Simulation summary

Calculations on KLi2BiS4 [I-42m] with r2SCAN yield a ΔE_f of -0.91 eV/atom.
Calculations on La2AgZn3 [Cm] with HSE06 yield a ΔE_f of -0.36 eV/atom.
With SevenNet-l3i5 (machine-learned potential), we obtain for Zr4PdAg [Cmmm] a ΔE_f of -0.28 eV/atom.
With PET-OMat-S (machine-learned potential), we obtain for Hf2TaWC4 [I4/mmm] a ΔE_f of -0.63 eV/atom.
Calculations on SrRhGa3 [I4mm] with HSE06 yield a ΔE_f of -0.61 eV/atom.
With r2SCAN, we obtain for SrMg3Pd2 [P6/mmm] a ΔE_f of -0.50 eV/atom.
Calculations on Ti2NbAl9 [Fmmm] with PBEsol yield a ΔE_f of -0.42 eV/atom.
Calculations on PdTaNbS4Se2 [Cm] with r2SCAN+D3(BJ) yield a ΔE_f of -0.97 eV/atom.
Calculations on CaHfPt2Sn [I-4m2] with rev-vdW-DF2 yield a ΔE_f of -0.80 eV/atom.
Calculations on Ta2Au2In [I4/mmm] with vdW-DF-cx (remark: doubtful: it includes the strain energy of another functional's geometry) yield a ΔE_f of 0.00 eV/atom.
With MS2, we obtain for ScHfTi2O4 [P2/m] (remark: doubtful: it includes the strain energy of another functional's geometry) a ΔE_f of -2.52 eV/atom.
With HSE06, we obtain for Cu2ZnGeTe4 [I-42m] a ΔE_f of -0.31 eV/atom.
With LDA, we obtain for Na2LaYTe4 [P2/m] a ΔE_f of -1.34 eV/atom.
Calculations on Mg3La3Sc3Cd2In [Imm2] with r2SCAN yield a ΔE_f of -0.25 eV/atom.
Calculations on Rb2KNaPt2C4 [Cm] with mBEEF (remark: doubtful: the cell isn't fully relaxed) yield a ΔE_f of -0.15 eV/atom.
Calculations on Pt3Pd3Ag3AlIn2 [Cmm2] with LDA (remark: doubtful: it includes the strain energy of another functional's geometry) yield a ΔE_f of -0.38 eV/atom.
With HSE06, we obtain for BaTiV2O8 [P-3m1] a ΔE_f of -2.87 eV/atom.
Calculations on Hf2Zr2S5Te3 [Pm] with LDA yield a ΔE_f of -1.45 eV/atom.
Calculations on LiCuAl2Te4 [I-4] with r2SCAN yield a ΔE_f of -0.63 eV/atom.
Calculations on MgTaSb [P4/nmm] with HSE06 yield a ΔE_f of -0.26 eV/atom.
With HSE06, we obtain for Ta2WB6 [R-3m] a ΔE_f of -0.49 eV/atom.
Calculations on HfIrCu [Cmcm] with SCAN+rVV10 (remark: doubtful: it includes the strain energy of another functional's geometry) yield a ΔE_f of -0.73 eV/atom.
Calculations on BaZnCu [P-6m2] with r2SCAN+D3(BJ)-ATM yield a ΔE_f of -0.07 eV/atom.
With vdW-DF-cx, we obtain for La2Au3Si [Pmm2] (remark: doubtful: it includes the strain energy of another functional's geometry) a ΔE_f of -0.75 eV/atom.
With PBEsol, we obtain for In2Al2N3As [P-4m2] a ΔE_f of -0.54 eV/atom.
With PBEsol, we obtain for LiScAuAl [F-43m] a ΔE_f of -0.68 eV/atom.
With PBEsol, we obtain for BaSrMgTe3 [Cmcm] a ΔE_f of -1.43 eV/atom.
With PET-MAD-S 1.6 (machine-learned potential), we obtain for NbAlN2 [P3m1] a ΔE_f of -1.14 eV/atom.
Calculations on HfZrGe2As2 [P4mm] with vdW-DF-cx yield a ΔE_f of -0.77 eV/atom.
With SCAN+rVV10, we obtain for YPtSn [P63mc] a ΔE_f of -1.28 eV/atom.
With HSE06, we obtain for Si4C3Ge [I-42m] (remark: doubtful: it includes the strain energy of another functional's geometry) a ΔE_f of 0.11 eV/atom.
Experiment gives ZnH4O2Br2 (phase not stated) a formation enthalpy of -220.9 kcal/mol (298 K). With r2SCAN, we obtain for ZnH4O2Br2 [C2/m] a ΔE_f of -1.07 eV/atom.